DFT results

tetragonal Zr5Mo2 (I4/mmm, no. 139)
functional: PET-OMat-S (machine-learned potential)
remark: without LO-TO splitting
highest phonon wavenumber at q = 0 (without LO–TO splitting): 252 1/cm

tetragonal V2NbIr3 (P4/mmm, no. 123)
functional: HSEsol
remark: without LO-TO splitting
highest phonon wavenumber at q = 0 (without LO–TO splitting): 320 1/cm

triclinic C16H10O4S10 (P-1, no. 2), under an applied pressure of 1 GPa
functional: rVV10
remark: without LO-TO splitting
highest phonon wavenumber at q = 0 (without LO–TO splitting): 3106 1/cm

tetragonal NaCuBi2O2Se2 (P-4m2, no. 115)
functional: DFT (PBEsol)
remark: without LO-TO splitting
highest phonon wavenumber at q = 0 (without LO–TO splitting): 406 1/cm

tetragonal Co3IrNi4 (P4/mmm, no. 123)
functional: MACE-MPA-0 (machine-learned potential)
remark: without LO-TO splitting
highest phonon wavenumber at q = 0 (without LO–TO splitting): 240 1/cm

orthorhombic Mn2Co3PtNi2 (Pmm2, no. 25)
functional: DFT (PBEsol)
remark: without LO-TO splitting
highest phonon wavenumber at q = 0 (without LO–TO splitting): 291 1/cm

C3NH5Cl, atomically thin sheet
functional: r2SCAN meta-GGA
remark: without LO-TO splitting
highest phonon wavenumber at q = 0 (without LO–TO splitting): 3193 1/cm

Zr2CoPtCu2In2 (P-4m2)
functional: MACE-MPA-0 (machine-learned potential)
remark: without LO-TO splitting
highest phonon wavenumber at q = 0 (without LO–TO splitting): 191 1/cm

orthorhombic ordered Ta0.5Nb0.5Mo (Pmmm, no. 47), -2% (010) biaxial strain
functional: MACE-MPA-0 (machine-learned potential)
remark: without LO-TO splitting
highest phonon wavenumber at q = 0 (without LO–TO splitting): 244 1/cm

tetragonal Sc2FeAl4Sn2 (I4/mmm, no. 139)
functional: HSE06 hybrid DFT
remark: without LO-TO splitting
highest phonon wavenumber at q = 0 (without LO–TO splitting): 419 1/cm

Co4Ni3 (I4/mmm)
functional: EAM (force field)
remark: without LO-TO splitting
highest phonon wavenumber at q = 0 (without LO–TO splitting): 308 1/cm

tetragonal Ag2CdSiS4 (I-42m, no. 121)
functional: r2SCAN meta-GGA
remark: without LO-TO splitting
highest phonon wavenumber at q = 0 (without LO–TO splitting): 503 1/cm

RbLiPb2S3 (Cm)
functional: PET-MAD-S 1.6 (machine-learned potential)
remark: doubtful: it relaxed to a cell whose proportions differ from the given one's by over 8%; without LO-TO splitting
highest phonon wavenumber at q = 0 (without LO–TO splitting): 413 1/cm

tetragonal LaCoPb (P4/nmm, no. 129)
functional: DFT (PBEsol)
remark: without LO-TO splitting
highest phonon wavenumber at q = 0 (without LO–TO splitting): 171 1/cm

triclinic zinc pyroarsenate (P-1, no. 2)
functional: DFT (PBEsol)
remark: without LO-TO splitting
highest phonon wavenumber at q = 0 (without LO–TO splitting): 941 1/cm

orthorhombic CoNiAs (Pnma, no. 62)
functional: MACE-MPA-0 (machine-learned potential)
remark: without LO-TO splitting
highest phonon wavenumber at q = 0 (without LO–TO splitting): 300 1/cm